DFT results

Task: estimate the r²SCAN+rVV10 result for the band of the O-H stretch of OH bonded to Al and Hf (one mode per cell) at the reacting site after the step Hf-O-H* + AlMe3 → Hf-O-AlMe2* + CH4 (earlier: HfCl4 binds at O-H and loses Cl as HCl, then H2O replaces the grafted group's Cl with OH, releasing HCl (three times)) on (101) surface of α-cristobalite SiO2 with 4.9 Q³ silanols/nm² (A_cell = 1.6 nm²) (remark: not checked against measurements; the product may have lower forms).
Answer: absolute IR intensity A per cell (E-field perpendicular to the surface) 26 km/mol

Task: estimate the PBEsol ΔSCF on r²SCAN+rVV10 geometries result for a surface As atom (bonded to 3 In, and to Zn of the adsorbate; 0.3 Å below the adsorbate-free surface's top heavy atom) beside the adsorbed product of the step ZnEt2 → ZnEt* + Et* on bare InAs(110) (coverage 0.64 per nm²) (remark: its lab check passed, but had no case like this; its calibration, in a metal, may not carry over; the product may have lower forms).
Answer: As 3d5/2 binding energy (referenced to the vacuum level of the adsorbate-free surface, calibrated to one measured line) 45.57 eV